{"compound": "monoclinic HfO2", "space_group": "P21/c", "system": "Rh on Hf's site, charge -1", "method": "r2SCAN", "remark": "such values missed their lab check", "O 1s binding energy shift from the defect-free crystal in the initial-state approximation, for one atom 2.0 Å from the defect centre (lower value of 2 site types at this distance) [eV]": 0.11, "initial-state O 1s core-level binding energy shift relative to the pristine crystal for an atom 2.0 Å from the defect center (higher value of 2 inequivalent site types at that distance) [eV]": 0.34, "O 1s binding energy shift from the defect-free crystal in the initial-state approximation, for one atom 2.1 Å from the defect centre (lower value of 2 site types at this distance) [eV]": -0.16, "initial-state O 1s core-level binding energy shift relative to the pristine crystal for an atom 2.1 Å from the defect center (higher value of 2 inequivalent site types at that distance) [eV]": 0.09, "O 1s binding energy shift from the defect-free crystal in the initial-state approximation, for one atom 2.2 Å from the defect centre (lower value of 2 site types at this distance) [eV]": -0.35, "initial-state O 1s core-level binding energy shift relative to the pristine crystal for an atom 2.2 Å from the defect center (higher value of 2 inequivalent site types at that distance) [eV]": -0.21}
{"compound": "amorphous TiO2 with 4.1 OH per 100 Å² of surface", "system": "reaction O-H* + RuCpEt(CO)2 → O-RuEt(CO)2* + CpH (RuCpEt(CO)2 = dicarbonyl(cyclopentadienyl)(ethyl)ruthenium), 1.46 nm² cell", "method": "rev-vdW-DF2//r2SCAN+rVV10", "remark": "r2SCAN+rVV10 missed its lab check on barriers; a higher saddle may lie on the way; one patch of a glass that a learned potential made", "activation barrier from the adsorbed state [eV]": 1.26, "ΔETS (vs. separated reactants) [eV]": 0.44}
{"compound": "the reaction NH2* → NH* + H* on Pt(111)", "method": "r2SCAN+rVV10//rev-vdW-DF2", "remark": "the same calculation in rev-vdW-DF2 missed its lab check", "activation energy (Ea) relative to the adsorbed reactant state [eV]": 1.11}
{"compound": "amorphous Si3N4 with surface densities of 4.3 NH2 and 4.3 NH per nm²", "system": "reaction nPrCOOH → C4H7O2* + H* (by O-H scission, opening one of the surface's Si-N bonds; nPrCOOH = butanoic acid), 1.16 nm² cell", "method": "ωB97M-V//r2SCAN+rVV10", "remark": "r2SCAN+rVV10 missed its lab check on barriers; its edge-sharing tetrahedra may be unusually reactive; one patch of a glass that a learned potential made; the slab has a lower form", "activation barrier from the adsorbed state [eV]": 0.43, "ΔETS (vs. separated reactants) [eV]": -0.65}
{"compound": "amorphous WO3 surface bearing 4.1 OH groups per square nanometer, a model of the native oxide on W metal", "system": "H2 adsorbed on a full inhibitor layer of (dimethylamino)trimethylsilane (bound by SiMe3(NMe2) + H* → SiC3H9* + C2H7N; 2.7 per nm²), 1.46 nm² cell, gas at 10 Pa", "method": "transition-state theory on rev-vdW-DF2//r2SCAN+rVV10", "remark": "r2SCAN+rVV10 missed its lab check on layers' densities and losses; one patch of a glass that a learned potential made", "common logarithm of the fraction of sites occupied by the intact molecule at equilibrium at 250 °C, disregarding reactions": -7.8}
{"compound": "WSe2/MoSe2/MoSe2 heterotrilayer (top to bottom) with stacking order AbA CaC AbA", "system": "sites lettered from the bottom, anions in capitals, strained to a common lattice", "method": "r2SCAN+rVV10", "remark": "not checked against measurements", "transferred electron density Δn from layer 1 (lower) to layer 2 (upper) [×10¹² cm⁻²]": -1.59, "transferred electron density Δn from layer 2 (lower) to layer 3 (upper) [×10¹² cm⁻²]": 0.47}
{"compound": "InGaZnO4", "space_group": "P2/m, #10", "system": "pair made of substitutional silicon on the gallium site and antisite zinc on the gallium sublattice, Ga and Zn ordered in rows, charge +1, spin 1/2, about C1 symmetry, nucleus: In with 6 O at 2.16 to 2.23 Å, 4.63 Å from the atom with the most spin", "method": "HSE06", "remark": "the isotropic part lacks core polarization", "smallest-magnitude principal value of the ¹¹⁵In hyperfine tensor [MHz]": -15.9, "principal ¹¹⁵In hyperfine coupling constant of intermediate magnitude [MHz]": -17.1, "largest-magnitude principal component of the indium-115 hyperfine interaction [MHz]": -17.2}
{"compound": "hydroxylated m-ZrO2(-111) with 4.5 × 10¹⁴ bridging OH/cm²", "system": "reaction Ru(tmm)(CO)3 → Ru(tmm)(CO)2* + CO (Ru(tmm)(CO)3 = tricarbonyl(trimethylenemethane)ruthenium) at a full inhibitor layer of acetylacetone (enol) (bound by Hacac + OH* → C5H7O2* + H2O; 3.0 per nm²), less one molecule per cell,, 1.33 nm² cell", "method": "optB88-vdW//r2SCAN+rVV10", "remark": "not checked against measurements; a spectator ligand has slipped on or left its metal; the reference layer relaxed to a lower form", "ΔETS (vs. separated reactants) [eV]": 1.11, "activation barrier from the adsorbed state [eV]": 1.87, "transition-state destabilization by the inhibitor (positive if raised), inhibited minus uninhibited surface at their respective best sites [eV]": 0.47, "ΔE, separated reactants → adsorbed products [eV]": 0.80, "ΔE_rxn (separated reactants → separated products) [eV]": 1.03}